crystal, case, method, remark, "defect-induced change in the 2p binding energy of one germanium atom 2.2 Å from the center of the defect (initial-state model, relative to the perfect crystal) [eV]", "defect-induced change in the 1s binding energy of one oxygen atom 2.3 Å from the center of the defect (initial-state model, relative to the perfect crystal) [eV]", "defect-induced change in the 1s binding energy of one oxygen atom 2.4 Å from the center of the defect (initial-state model, relative to the perfect crystal) [eV]", "initial-state ΔE_B(O 1s), defective minus perfect crystal, for a single atom 2.6 Å from the defect centre (lower signed value of 2 site types there) [eV]", "O 1s BE shift vs. defect-free bulk in the initial-state approximation (single atom 2.6 Å from the defect centre, higher-valued of 2 environments at this distance) [eV]", "defect-induced change in the 1s binding energy of one oxygen atom 3.3 Å from the center of the defect (initial-state model, relative to the perfect crystal) [eV]"
alpha-quartz GeO2, "F_O-Si_Ge, q = +1", DFT (r2SCAN), such values missed their lab check, 1.33, 0.88, 1.00, 0.19, 0.84, 0.20